Calculated properties

- TiSi (space group Cmmm): LDA minimum optical phonon frequency ω_min at the Γ point (imaginary modes negative) 152.1 cm⁻¹
- ZnSrAsH (space group R-3m), constrained to the CaZnAsH lattice: r2SCAN calculated VBM–CBM gap 0.97 eV
- Al₃CuRu (space group I4mm), under +6.75% shear between [110] and [001]: r2SCAN-L reflectance (589 nm) 49.74 %, n(589 nm) 3.204, optical constant k at λ = 589 nm 2.798, n(193 nm) 1.426, optical constant k at λ = 193 nm 2.525
- Tl₃TeO₃F₃ (space group R3): AK13 (remark: doubtful) hole eff. mass (directional harmonic avg.) 5.029 m0